With r2SCAN ΔSCF on r2SCAN+rVV10 geometries, we obtain for a C atom (in CH4Al; bonded to 3 H and Al) of the adsorbed product of the step O-AlMe(OiPr)* → O-AlHMe* + Me2C=O (earlier: AlMe2(OiPr) monomer binds at O-H and loses Me as CH4) on α-cristobalite SiO<sub>2</sub>(101) surface with 4.9 single silanol groups per nm² (adsorbed at an areal density of 0.61/nm²) (remark: not checked against measurements; the product may have lower forms) a C 1s core-electron binding energy shift (ΔCEBE) relative to C attached to 3 H and Al in an isolated (CH3)2AlOCH(CH3)2 molecule of -0.66 eV, an initial-state part of the C 1s shift (relative to C bonded to 3 H and Al in gaseous AlMe2(OiPr)) of -0.16 eV and a final-state C 1s core-level shift contribution relative to the C bonded to 3 H and Al in free AlMe2(OiPr) molecules of -0.50 eV.